Simulation summary

Within r2SCAN meta-GGA, ZnBeS2 (Pna21) is found to have a root mean square displacement (RMSD) of S along the crystallographic a axis at 298 K of 0.079 Å, an rms vibrational amplitude of S in the b direction at 298 K of 0.079 Å and an rms thermal displacement of S atoms parallel to c at 298 K of 0.077 Å.